First-principles data

compound  symmetry  system  functional  remark  result
Al  Fm-3m  free-standing 1.51 nm diameter [100] nanowire, 45 atoms per repeat  RPBE on rescaled r²SCAN geometries  this method missed its lab check on elements' work functions  work function 4.10 eV
adlayer of RuCp on Ru(10-15)  -  1.35 nm² cell  rev-vdW-DF2  -  work function of the adsorbate-covered surface at 0.7 per nm² 4.36 eV; mean atoms-in-molecules (Bader) net charge per adsorbate at 0.7 per square nanometre 0.09 e; work function of the adsorbate-covered surface at 1.5 per nm² 4.07 eV; mean atoms-in-molecules (Bader) net charge per adsorbate at 1.5 per square nanometre 0.01 e; work function of the adsorbate-covered surface at 2.2 per nm² 3.87 eV; mean atoms-in-molecules (Bader) net charge per adsorbate at 2.2 per square nanometre -0.01 e
an adlayer of atomic Al on Mo(321)  -  1.11 nm² cell  rev-vdW-DF2  lies above a mixture of thinner and denser layers in rev-vdW-DF2  work function of the adsorbate-covered surface at 11.7 per nm² 4.55 eV; mean atoms-in-molecules (Bader) net charge per adsorbate at 11.7 per square nanometre 0.29 e; work function of the adsorbate-covered surface at 12.6 per nm² 4.56 eV; mean atoms-in-molecules (Bader) net charge per adsorbate at 12.6 per square nanometre 0.28 e; work function of the adsorbate-covered surface at 14.4 per nm² 4.52 eV; mean atoms-in-molecules (Bader) net charge per adsorbate at 14.4 per square nanometre 0.26 e
Zn lattice-matched in-plane to an Al(111) substrate  -  2 monolayers  r²SCAN+rVV10  -  work function 4.46 eV; closest film–substrate contact to Al, first film layer 2.75 Å; surface-layer spin moment per atom, magnitude, from Hirshfeld analysis 0.00 μ_B
Ag lattice-matched in-plane to an Rh(111) substrate  -  1 monolayer  r²SCAN+rVV10  the slab's magnetism may be an artefact  work function 4.82 eV; closest film–substrate contact to Rh, first film layer 2.86 Å; net Bader charge per atom of the first layer 0.01 e; surface-layer spin moment per atom, magnitude, from Hirshfeld analysis 0.00 μ_B; first moment of the top layer's d-projected DOS relative to E$_{F}$ -4.44 eV
NiSi  Pnma  free-standing 0.67 nm thick (010) film, 4 atomic layers  PBEsol on rescaled r²SCAN geometries  this method missed its lab check on elements' work functions  work function 4.84 eV
pseudomorphic Co on Pt(110)  -  1 monolayer  r²SCAN+rVV10  the slab's magnetism may be an artefact  work function 4.40 eV; closest film–substrate contact to Pt, first film layer 2.50 Å; net Bader charge per atom of the first layer 0.56 e; surface-layer spin moment per atom, magnitude, from Hirshfeld analysis 2.30 μ_B; first moment of the top layer's d-projected DOS relative to E$_{F}$ -1.77 eV
titanium disilicide  No. 70  freestanding 1.7-nm-thick (001)-oriented thin film, with a the shortest axis and c the longest, 8 atomic layers, with 5.1 N atoms/nm² adsorbed in an ordered layer on the top face  DFT (r2SCAN)  this method missed its lab check on elements' work functions; magnetic here, unlike the bulk, perhaps spuriously  mean work function φ (upper and lower surfaces) 3.99 eV
Ta lattice-matched in-plane to an Mg(0001) substrate  -  2 monolayers  r²SCAN+rVV10  -  work function 4.53 eV; closest film–substrate contact to Mg, first film layer 3.05 Å; surface-layer spin moment per atom, magnitude, from Hirshfeld analysis 0.75 μ_B; first moment of the top layer's d-projected DOS relative to E$_{F}$ 1.20 eV
an adlayer of atomic O on Ir(211)  -  1.09 nm² cell  rev-vdW-DF2  the surface itself rearranges; a forced packing, past saturation  work function of the adsorbate-covered surface at 20.1 per nm² 7.03 eV; mean atoms-in-molecules (Bader) net charge per adsorbate at 20.1 per square nanometre -0.71 e
an adlayer of atomic O on Mo/N-terminated β-Mo2N(001)  -  1.08 nm² cell  rev-vdW-DF2  the surface itself rearranges; at best metastable in rev-vdW-DF2; the program warned about an electronic state; may be far too high, as forms that rebuild the surface were set aside  work function of the adsorbate-covered surface at 17.6 per nm² 6.84 eV; mean atoms-in-molecules (Bader) net charge per adsorbate at 17.6 per square nanometre -0.84 e
CoSi2  Fm-3m  free-standing 0.6 nm diameter [100] nanowire, 12 atoms per repeat, as Co4Si8  DFT (r2SCAN)  this method missed its lab check on elements' work functions; partly reconstructed from the ideal cut; magnetic here, unlike the bulk, perhaps spuriously; counted from a Fermi level inside its gap  work function 4.37 eV
Ag lattice-matched in-plane to an Ru(0001) substrate  -  3 monolayers  r²SCAN+rVV10  -  work function 4.78 eV; closest film–substrate contact to Ru, first film layer 2.88 Å; net Bader charge per atom of the first layer -0.02 e; surface-layer spin moment per atom, magnitude, from Hirshfeld analysis 0.00 μ_B; first moment of the top layer's d-projected DOS relative to E$_{F}$ -4.63 eV
N(CH$_{3}$)$_{2}$ adsorbate layer on the Si termination of hexagonal MoSi$_{2}$(10-11)  -  1.07 nm² cell  rev-vdW-DF2  the surface itself rearranges  work function of the adsorbate-covered surface at 3.7 per nm² 3.25 eV; mean atoms-in-molecules (Bader) net charge per adsorbate at 3.7 per square nanometre -0.74 e; work function of the adsorbate-covered surface at 4.7 per nm² 3.24 eV; mean atoms-in-molecules (Bader) net charge per adsorbate at 4.7 per square nanometre -0.74 e; work function of the adsorbate-covered surface at 5.6 per nm² 3.04 eV; mean atoms-in-molecules (Bader) net charge per adsorbate at 5.6 per square nanometre -0.74 e
CH$_{3}$CH(CH$_{2}$)CH$_{3}$ adlayer on the Al-terminated RuAl (100) facet  -  1.07 nm² cell  rev-vdW-DF2  -  work function of the adsorbate-covered surface at 0.9 per nm² 3.54 eV; mean atoms-in-molecules (Bader) net charge per adsorbate at 0.9 per square nanometre -0.84 e; work function of the adsorbate-covered surface at 1.9 per nm² 3.64 eV; mean atoms-in-molecules (Bader) net charge per adsorbate at 1.9 per square nanometre -0.83 e; work function of the adsorbate-covered surface at 2.8 per nm² 3.69 eV; mean atoms-in-molecules (Bader) net charge per adsorbate at 2.8 per square nanometre -0.82 e
Hf on free-standing graphene with a quadruple vacancy formed by removing one C and its three nearest neighbours  -  where it lands, in a periodic sheet of 68 atoms  r²SCAN+rVV10  -  work function Φ from the vacuum level on the atom's side 4.24 eV
an adlayer of TaCp on Al-terminated Al3Ta(110)  -  1.86 nm² cell  rev-vdW-DF2  lies above a mixture of thinner and denser layers in rev-vdW-DF2  work function of the adsorbate-covered surface at 1.6 per nm² 3.66 eV; mean atoms-in-molecules (Bader) net charge per adsorbate at 1.6 per square nanometre -0.14 e; work function of the adsorbate-covered surface at 2.2 per nm² 3.69 eV; mean atoms-in-molecules (Bader) net charge per adsorbate at 2.2 per square nanometre -0.26 e
Mo lattice-matched in-plane to an Pd(111) substrate  -  2 monolayers  r²SCAN+rVV10  the slab's magnetism may be an artefact  work function 5.08 eV; closest film–substrate contact to Pd, first film layer 2.71 Å; net Bader charge per atom of the first layer 0.32 e; surface-layer spin moment per atom, magnitude, from Hirshfeld analysis 0.00 μ_B; first moment of the top layer's d-projected DOS relative to E$_{F}$ 0.00 eV
rhodium aluminide  No. 221  freestanding 0.42-nm-thick (110)-oriented thin film, 2 atomic layers  RPBE on rescaled r²SCAN geometries  this method missed its lab check on elements' work functions  work function 4.63 eV
osmium  No. 194  suspended 0.63 nm diameter [2-1-10]-oriented nanowire, 6 atoms per repeat  RPBE on rescaled r²SCAN geometries  this method missed its lab check on elements' work functions  work function 4.66 eV
Rh lattice-matched in-plane to an Ir(111) substrate  -  3 monolayers  r²SCAN+rVV10  -  work function 5.20 eV; closest film–substrate contact to Ir, first film layer 2.70 Å; net Bader charge per atom of the first layer 0.04 e; surface-layer spin moment per atom, magnitude, from Hirshfeld analysis 0.35 μ_B; first moment of the top layer's d-projected DOS relative to E$_{F}$ -1.87 eV
clean Cu(111) surface after uptake of 1.5 O atoms/nm²  -  0.66 nm² cell  rev-vdW-DF2//r²SCAN+rVV10  r2SCAN+rVV10 missed its lab check on level shifts  work function 5.36 eV; work function change relative to the unmodified surface 0.30 eV
pseudomorphic Zn on monolayer MoS2  -  1 monolayer  r²SCAN+rVV10  -  work function 4.06 eV; closest film–substrate contact to S, first film layer 2.62 Å; net Bader charge per atom of the first layer 0.11 e; surface-layer spin moment per atom, magnitude, from Hirshfeld analysis 0.00 μ_B
tantalum nitride  No. 187  freestanding 1.27-nm-thick (10-10)-oriented thin film, 10 atomic layers, unlike faces with the top one Ta-terminated  DFT (r2SCAN)  this method missed its lab check on elements' work functions  mean work function φ (upper and lower surfaces) 5.47 eV
one Sc atom on a free-standing graphene membrane from which one C atom has been removed  -  where it lands, in a periodic sheet of 71 atoms  r²SCAN+rVV10  -  work function Φ from the vacuum level on the atom's side 3.70 eV
pseudomorphic Ta on Pt(110)  -  1 monolayer  r²SCAN+rVV10  the program warned about an electronic state; the slab's magnetism may be an artefact  work function 3.92 eV; closest film–substrate contact to Pt, first film layer 2.62 Å; net Bader charge per atom of the first layer 1.12 e; surface-layer spin moment per atom, magnitude, from Hirshfeld analysis 0.69 μ_B; first moment of the top layer's d-projected DOS relative to E$_{F}$ 0.24 eV
pseudomorphic Nb on Rh(100)  -  3 monolayers  r²SCAN+rVV10  -  work function 4.72 eV; closest film–substrate contact to Rh, first film layer 2.80 Å; net Bader charge per atom of the first layer 0.47 e; surface-layer spin moment per atom, magnitude, from Hirshfeld analysis 0.00 μ_B; first moment of the top layer's d-projected DOS relative to E$_{F}$ 0.86 eV
coherently strained Au film on bare ZrN(100)  -  3 monolayers  r²SCAN+rVV10  -  work function 5.02 eV; closest film–substrate contact to N, first film layer 2.34 Å; net Bader charge per atom of the first layer -0.28 e; surface-layer spin moment per atom, magnitude, from Hirshfeld analysis 0.00 μ_B; first moment of the top layer's d-projected DOS relative to E$_{F}$ -3.35 eV
Pt  Fm-3m  free-standing 0.46 nm diameter [110] nanowire, 3 atoms per repeat  r²SCAN on rescaled PBEsol geometries  this method missed its lab check on elements' work functions  work function 5.24 eV
Cp adlayer on Si-terminated TaSi$_{2}$(10-12)  -  2.04 nm² cell  rev-vdW-DF2  the surface itself rearranges  work function of the adsorbate-covered surface at 5.4 per nm² 3.89 eV; mean atoms-in-molecules (Bader) net charge per adsorbate at 5.4 per square nanometre -0.72 e
adlayer of NiCp on Al/Ni-terminated NiAl(110)  -  1.64 nm² cell  rev-vdW-DF2  -  work function of the adsorbate-covered surface at 0.6 per nm² 4.55 eV; mean atoms-in-molecules (Bader) net charge per adsorbate at 0.6 per square nanometre -0.57 e; work function of the adsorbate-covered surface at 1.2 per nm² 4.38 eV; mean atoms-in-molecules (Bader) net charge per adsorbate at 1.2 per square nanometre -0.59 e; work function of the adsorbate-covered surface at 1.8 per nm² 4.30 eV; mean atoms-in-molecules (Bader) net charge per adsorbate at 1.8 per square nanometre -0.62 e
an adlayer of Cp on Si-terminated HfSi(210) (axes b < c < a)  -  1.07 nm² cell  rev-vdW-DF2  -  work function of the adsorbate-covered surface at 3.7 per nm² 3.92 eV; mean atoms-in-molecules (Bader) net charge per adsorbate at 3.7 per square nanometre -0.58 e